| Compound | Symmetry | Theory | Direction-averaged hole mass mh (harmonic mean) [m0] |
|---|---|---|---|
| Sn₃S₂Se₄ | P3̄m1 | LDA | 0.505 |
| BiAl₂Se₄ | P4/nnc | r2SCAN | 1.868 |